Calculated properties

Q: What does PBEsol+SOC give for In3 La3 Rh1 Sn2 [P-62m]?
A: The electron-phonon interaction constant λel-ph is 0.20, the Σλ_ν/λ for the three lowest phonon branches (ν = 1–3) is 11 %, the superconducting transition temperature is 0.00 K, the Tc (anisotropic) is 0.00 K, the Sommerfeld constant γ including the electron-phonon factor (1 + λ) is 7.7 mJ/(K² mol of formula units) and the DOS at EF summed over both spin channels is 0.30 per eV per atom.

Q: What does r2SCAN meta-GGA give for TiP-type ZrAs [P63/mmc]?
A: The electron-phonon interaction constant λel-ph is 0.25, the Σλ_ν/λ for the three lowest phonon branches (ν = 1–3) is 17 %, the superconducting transition temperature is 0.00 K, the Tc (anisotropic) is 0.00 K, the Sommerfeld constant γ including the electron-phonon factor (1 + λ) is 2.1 mJ/(K² mol of formula units) and the DOS at EF summed over both spin channels is 0.36 per eV per atom.

Q: What does r2SCAN meta-GGA give for Ca5 Y1 Zn6 [Cmmm]?
A: The electron-phonon interaction constant λel-ph is 0.45, the Σλ_ν/λ for the three lowest phonon branches (ν = 1–3) is 20 %, the superconducting transition temperature is 0.44 K, the Tc (anisotropic) is 0.49 K, the superconducting transition temperature from the McMillan formula is 0.51 K and the critical temperature Tc estimated with the Allen–Dynes equation is 0.52 K.

Task: estimate the r2SCAN meta-GGA result for La1 Ni1 Zn1 [P-62m].
Answer: electron-phonon interaction constant λel-ph 0.92, Σλ_ν/λ for the three lowest phonon branches (ν = 1–3) 24 %, superconducting transition temperature 5.4 K, Tc (anisotropic) 5.6 K, superconducting transition temperature from the McMillan formula 5.6 K and critical temperature Tc estimated with the Allen–Dynes equation 5.9 K

Q: What does r2SCAN meta-GGA give for As1 S2 Sc3 [Immm]?
A: The electron-phonon interaction constant λel-ph is 0.42, the Σλ_ν/λ for the three lowest phonon branches (ν = 1–3) is 18 %, the superconducting transition temperature is 0.62 K, the Tc (anisotropic) is 0.74 K, the superconducting transition temperature from the McMillan formula is 0.70 K and the critical temperature Tc estimated with the Allen–Dynes equation is 0.71 K.

Task: estimate the PBEsol+SOC result for Ir5 Sn7 [I4mm].
Answer: electron-phonon interaction constant λel-ph 0.52, Σλ_ν/λ for the three lowest phonon branches (ν = 1–3) 24 %, superconducting transition temperature 1.0 K, Tc (anisotropic) 1.3 K, superconducting transition temperature from the McMillan formula 1.2 K and critical temperature Tc estimated with the Allen–Dynes equation 1.2 K

Q: What does r2SCAN meta-GGA give for Sb4 Sc5 Te1 [I4/m]?
A: The electron-phonon interaction constant λel-ph is 0.14, the Σλ_ν/λ for the three lowest phonon branches (ν = 1–3) is 7 %, the superconducting transition temperature is 0.00 K, the Tc (anisotropic) is 0.00 K, the Sommerfeld constant γ including the electron-phonon factor (1 + λ) is 7.0 mJ/(K² mol of formula units) and the DOS at EF summed over both spin channels is 0.26 per eV per atom.

Q: What does DFT (PBEsol) give for B2 Gd1 Ir3 [P6/mmm]?
A: The electron-phonon mass enhancement parameter λ of minority-spin carriers is 0.66 and the electron–phonon transport coupling constant λtr for minority-spin carriers is 0.73.